First-principles data

[DFT-r2SCAN] O interstitial in amorphous In-Ga-O (In:Ga = 2:1), charge 0, as a peroxide ion, with O bonded to In at 2.18 Å, In at 2.23 Å, In at 2.26 Å, and O bonded to In at 2.17 Å, In at 2.43 Å, In at 2.56 Å (remark: a learned potential made the glass): distance between the two bonded oxygen atoms = 1.534 Å, harmonic frequency of the defect's highest localized mode with the host clamped = 804 1/cm, average Bader charge of those O atoms = -0.73 e
[DFT-r2SCAN] interstitial O in amorphous In-Zn oxide (In:Zn = 5:1), charge 0, as a peroxide ion, with O bonded to In at 2.16 Å, In at 2.24 Å, and O bonded to In at 2.16 Å, In at 2.28 Å (remark: a learned potential made the glass): distance between the two bonded oxygen atoms = 1.485 Å, harmonic frequency of the defect's highest localized mode with the host clamped = 864 1/cm, average Bader charge of those O atoms = -0.71 e
[DFT-r2SCAN] O interstitial in amorphous In-Zn-O (In:Zn = 1:1), charge 0, as a peroxide ion, with O bonded to In at 2.16 Å, In at 2.16 Å, and O bonded to Zn at 2.01 Å, In at 2.23 Å (remark: a learned potential made the glass): distance between the two bonded oxygen atoms = 1.486 Å, harmonic frequency of the defect's highest localized mode with the host clamped = 875 1/cm, average Bader charge of those O atoms = -0.71 e
[DFT-r2SCAN] peroxide O-O bond arising from self-trapping of holes (net charge +2) in the amorphous Ga2O3 network, charge +2, as a peroxide ion, with O bonded to Ga at 1.96 Å, Ga at 2.07 Å, and O bonded to Ga at 1.91 Å, Ga at 2.02 Å (remark: a learned potential made the glass): distance between the two bonded oxygen atoms = 1.529 Å, harmonic frequency of the defect's highest localized mode with the host clamped = 815 1/cm, average Bader charge of those O atoms = -0.71 e
[DFT-r2SCAN] oxygen interstitial in melt-quenched amorphous InGaZnO4 (270 K/ps), charge 0, as a peroxide ion, with O bonded to Zn at 2.02 Å, Ga at 2.06 Å, and O bonded to Ga at 1.98 Å, Zn at 2.03 Å (remark: a learned potential made the glass): distance between the two bonded oxygen atoms = 1.503 Å, harmonic frequency of the defect's highest localized mode with the host clamped = 829 1/cm, average Bader charge of those O atoms = -0.72 e
[DFT-r2SCAN] O interstitial in amorphous Ga-Zn-O (Ga:Zn = 5:1), charge 0, as a peroxide ion, with O bonded to Ga at 2.00 Å, Zn at 2.32 Å, and O bonded to Ga at 1.89 Å, Ga at 1.93 Å (remark: a learned potential made the glass): distance between the two bonded oxygen atoms = 1.489 Å, harmonic frequency of the defect's highest localized mode with the host clamped = 857 1/cm, average Bader charge of those O atoms = -0.70 e
[DFT-r2SCAN] self-trapped holes (peroxide, charge state +2) in amorphous In-Zn-O (In:Zn = 1:5), charge +2, as a peroxide ion, with O bonded to Zn at 1.99 Å, Zn at 2.01 Å, and O bonded to Zn at 2.09 Å, Zn at 2.15 Å, In at 2.30 Å (remark: a learned potential made the glass; the holes would rather be in the valence band): distance between the two bonded oxygen atoms = 1.511 Å, harmonic frequency of the defect's highest localized mode with the host clamped = 819 1/cm, average Bader charge of those O atoms = -0.71 e
[DFT-r2SCAN] amorphous indium gallium zinc oxide (In:Ga:Zn = 1:4:1 in atomic ratio) with interstitial oxygen, charge 0, as a peroxide ion, with O bonded to Ga at 1.90 Å, Zn at 2.00 Å, and O bonded to Ga at 2.00 Å, Ga at 2.18 Å (remark: a learned potential made the glass): distance between the two bonded oxygen atoms = 1.467 Å, harmonic frequency of the defect's highest localized mode with the host clamped = 915 1/cm, average Bader charge of those O atoms = -0.71 e
[DFT-r2SCAN] an interstitial O2 molecule in amorphous Ga-Zn oxide (Ga:Zn = 2:1), charge -2, as a peroxide ion, with O bonded to Ga at 1.92 Å, and O bonded to Zn at 2.00 Å, Ga at 2.05 Å (remark: a learned potential made the glass): distance between the two bonded oxygen atoms = 1.476 Å, harmonic frequency of the defect's highest localized mode with the host clamped = 882 1/cm, average Bader charge of those O atoms = -0.71 e
[DFT-r2SCAN] self-trapped holes (a peroxide at charge +2) in amorphous In-Ga-Zn oxide (In:Ga:Zn = 2:1:1), charge +2, as a peroxide ion, with O bonded to Zn at 2.08 Å, In at 2.25 Å, and O bonded to In at 2.20 Å, In at 2.26 Å (remark: a learned potential made the glass; the holes would rather be in the valence band): distance between the two bonded oxygen atoms = 1.498 Å, harmonic frequency of the defect's highest localized mode with the host clamped = 809 1/cm, average Bader charge of those O atoms = -0.70 e
[DFT-r2SCAN] (O2)_i in a-InGaO (In:Ga = 1:5), charge -2, as a peroxide ion, with O bonded to Ga at 2.13 Å, In at 2.16 Å, and O bonded to Ga at 1.90 Å, Ga at 1.97 Å (remark: a learned potential made the glass): distance between the two bonded oxygen atoms = 1.444 Å, harmonic frequency of the defect's highest localized mode with the host clamped = 948 1/cm, average Bader charge of those O atoms = -0.71 e
[DFT-r2SCAN] O2 molecule at an interstitial site in amorphous InGaZnO with an In:Ga:Zn ratio of 10:1:1, charge 0, as a triplet O2 molecule, with O bonded to In at 2.64 Å, and O bonded to no metal (remark: a learned potential made the glass): distance between the two bonded oxygen atoms = 1.208 Å, harmonic frequency of the defect's highest localized mode with the host clamped = 1545 1/cm, average Bader charge of those O atoms = -0.07 e
[DFT-r2SCAN] (O2)_i in a-GaZnO (Ga:Zn = 1:5), charge -1, as a superoxide ion, with O bonded to Ga at 2.19 Å, Zn at 2.49 Å, and O bonded to Zn at 2.02 Å, Zn at 2.11 Å (remark: a learned potential made the glass): distance between the two bonded oxygen atoms = 1.333 Å, harmonic frequency of the defect's highest localized mode with the host clamped = 1096 1/cm, average Bader charge of those O atoms = -0.43 e
[DFT-r2SCAN] amorphous indium gallium zinc oxide (In:Ga:Zn = 1:1:2 in atomic ratio) with interstitial oxygen, charge 0, as a peroxide ion, with O bonded to Ga at 1.94 Å, Zn at 1.98 Å, Zn at 2.24 Å, and O bonded to Zn at 2.09 Å, Zn at 2.22 Å (remark: a learned potential made the glass): distance between the two bonded oxygen atoms = 1.512 Å, harmonic frequency of the defect's highest localized mode with the host clamped = 824 1/cm, average Bader charge of those O atoms = -0.73 e
[DFT-r2SCAN] O2 molecule at an interstitial site in amorphous InGaZnO with an In:Ga:Zn ratio of 1:3:6, defect charge 0, O2 in the triplet state, with no O–metal bonding (remark: a learned potential made the glass): distance between the two bonded oxygen atoms = 1.210 Å, harmonic frequency of the defect's highest localized mode with the host clamped = 1549 1/cm, average Bader charge of those O atoms = -0.06 e
[DFT-r2SCAN] (O2)_i in a-InZnO (In:Zn = 1:2), charge -1, as a superoxide ion, with O bonded to Zn at 2.08 Å, Zn at 2.15 Å, Zn at 2.49 Å, and O bonded to In at 2.22 Å, In at 2.47 Å (remark: a learned potential made the glass): distance between the two bonded oxygen atoms = 1.342 Å, harmonic frequency of the defect's highest localized mode with the host clamped = 1051 1/cm, average Bader charge of those O atoms = -0.47 e
[DFT-r2SCAN] peroxide defect formed by hole self-trapping (charge state +2) in amorphous In-Ga-Zn-O (In:Ga:Zn = 2:1:2), charge +2, as a peroxide ion, with O bonded to Zn at 2.03 Å, In at 2.28 Å, In at 2.40 Å, and O bonded to Zn at 2.03 Å, Zn at 2.11 Å, In at 2.14 Å (remark: a learned potential made the glass; the holes would rather be in the valence band): distance between the two bonded oxygen atoms = 1.532 Å, harmonic frequency of the defect's highest localized mode with the host clamped = 766 1/cm, average Bader charge of those O atoms = -0.72 e
[DFT-r2SCAN] O2 molecule at an interstitial site in amorphous InGaZnO with an In:Ga:Zn ratio of 1:3:2, defect charge 0, O2 in the triplet state, with no O–metal bonding (remark: a learned potential made the glass): distance between the two bonded oxygen atoms = 1.208 Å, harmonic frequency of the defect's highest localized mode with the host clamped = 1560 1/cm, average Bader charge of those O atoms = -0.05 e
[DFT-r2SCAN] O2 molecule at an interstitial site in amorphous InGaZnO with an In:Ga:Zn ratio of 3:2:1, charge -1, as a superoxide ion, with O bonded to In at 2.35 Å, and O bonded to In at 2.42 Å (remark: a learned potential made the glass): distance between the two bonded oxygen atoms = 1.322 Å, harmonic frequency of the defect's highest localized mode with the host clamped = 1191 1/cm, average Bader charge of those O atoms = -0.41 e
[DFT-r2SCAN] (O2)_i in a-InGaO (In:Ga = 1:2), charge -1, as a superoxide ion, with O bonded to Ga at 2.00 Å, and O bonded to no metal (remark: a learned potential made the glass): distance between the two bonded oxygen atoms = 1.318 Å, harmonic frequency of the defect's highest localized mode with the host clamped = 1184 1/cm, average Bader charge of those O atoms = -0.42 e
[DFT-r2SCAN] amorphous indium gallium zinc oxide (In:Ga:Zn = 2:3:1 in atomic ratio) with interstitial oxygen, charge 0, as a peroxide ion, with O bonded to In at 2.16 Å, In at 2.26 Å, and O bonded to In at 2.16 Å, In at 2.24 Å (remark: a learned potential made the glass): distance between the two bonded oxygen atoms = 1.494 Å, harmonic frequency of the defect's highest localized mode with the host clamped = 874 1/cm, average Bader charge of those O atoms = -0.72 e
[DFT-r2SCAN] an interstitial O2 molecule in amorphous In-Ga oxide (In:Ga = 3:1), charge -2, as a peroxide ion, with O bonded to In at 2.18 Å, In at 2.26 Å, and O bonded to Ga at 2.05 Å, In at 2.15 Å (remark: a learned potential made the glass): distance between the two bonded oxygen atoms = 1.462 Å, harmonic frequency of the defect's highest localized mode with the host clamped = 904 1/cm, average Bader charge of those O atoms = -0.72 e
[DFT-r2SCAN] (O2)_i in a-InGaO (In:Ga = 1:1), charge -1, as a superoxide ion, with O bonded to In at 2.38 Å, and O bonded to In at 2.26 Å, Ga at 2.27 Å (remark: a learned potential made the glass): distance between the two bonded oxygen atoms = 1.322 Å, harmonic frequency of the defect's highest localized mode with the host clamped = 1167 1/cm, average Bader charge of those O atoms = -0.41 e
[DFT-r2SCAN] O_i in amorphous In2O3, charge 0, as a peroxide ion, with O bonded to In at 2.15 Å, In at 2.40 Å, and O bonded to In at 2.20 Å, In at 2.23 Å, In at 2.26 Å (remark: a learned potential made the glass): distance between the two bonded oxygen atoms = 1.484 Å, harmonic frequency of the defect's highest localized mode with the host clamped = 842 1/cm, average Bader charge of those O atoms = -0.72 e
[DFT-r2SCAN] interstitial O in amorphous Ga-Zn oxide (Ga:Zn = 1:2), charge 0, as a peroxide ion, with O bonded to Ga at 1.90 Å, Zn at 2.08 Å, and O bonded to Zn at 1.92 Å, Zn at 1.98 Å (remark: a learned potential made the glass): distance between the two bonded oxygen atoms = 1.502 Å, harmonic frequency of the defect's highest localized mode with the host clamped = 841 1/cm, average Bader charge of those O atoms = -0.70 e
[DFT-r2SCAN] peroxide defect formed by hole self-trapping (charge state +2) in amorphous In-Ga-Zn-O (In:Ga:Zn = 3:1:2), charge +2, as a peroxide ion, with O bonded to Zn at 2.04 Å, In at 2.15 Å, and O bonded to Zn at 2.00 Å, Zn at 2.04 Å, Zn at 2.28 Å (remark: a learned potential made the glass; the holes would rather be in the valence band): distance between the two bonded oxygen atoms = 1.492 Å, harmonic frequency of the defect's highest localized mode with the host clamped = 854 1/cm, average Bader charge of those O atoms = -0.70 e
[DFT-r2SCAN] (O2)_i in a-InZnO (In:Zn = 2:1), charge -1, as a superoxide ion, with O bonded to Zn at 2.04 Å, Zn at 2.04 Å, and O bonded to Zn at 2.28 Å (remark: a learned potential made the glass; in a larger cell the conduction band may take its electrons): distance between the two bonded oxygen atoms = 1.319 Å, harmonic frequency of the defect's highest localized mode with the host clamped = 1194 1/cm, average Bader charge of those O atoms = -0.40 e
[DFT-r2SCAN] O2 molecule at an interstitial site in amorphous InGaZnO with an In:Ga:Zn ratio of 2:1:3, charge -1, as a superoxide ion, with O bonded to Zn at 2.01 Å, and O bonded to Zn at 2.08 Å (remark: a learned potential made the glass; in a larger cell the conduction band may take its electrons): distance between the two bonded oxygen atoms = 1.326 Å, harmonic frequency of the defect's highest localized mode with the host clamped = 1197 1/cm, average Bader charge of those O atoms = -0.41 e
[DFT-r2SCAN] O2 molecule at an interstitial site in amorphous InGaZnO with an In:Ga:Zn ratio of 4:1:1, charge 0, as a triplet O2 molecule, with O bonded to no metal, and O bonded to In at 2.48 Å (remark: a learned potential made the glass): distance between the two bonded oxygen atoms = 1.217 Å, harmonic frequency of the defect's highest localized mode with the host clamped = 1472 1/cm, average Bader charge of those O atoms = -0.09 e
[DFT-r2SCAN] interstitial O in amorphous In-Ga-Zn oxide (In:Ga:Zn = 1:2:1), charge 0, as a peroxide ion, with O bonded to Zn at 2.08 Å, Ga at 2.17 Å, In at 2.22 Å, and O bonded to Ga at 2.12 Å, In at 2.18 Å (remark: a learned potential made the glass): distance between the two bonded oxygen atoms = 1.471 Å, harmonic frequency of the defect's highest localized mode with the host clamped = 895 1/cm, average Bader charge of those O atoms = -0.71 e
[DFT-r2SCAN] self-trapped holes (peroxide, charge state +2) in amorphous In-Zn-O (In:Zn = 1:3), charge +2, as a peroxide ion, with O bonded to Zn at 1.98 Å, In at 2.18 Å, and O bonded to Zn at 2.01 Å, In at 2.34 Å, Zn at 2.43 Å (remark: a learned potential made the glass; the holes would rather be in the valence band): distance between the two bonded oxygen atoms = 1.543 Å, harmonic frequency of the defect's highest localized mode with the host clamped = 764 1/cm, average Bader charge of those O atoms = -0.72 e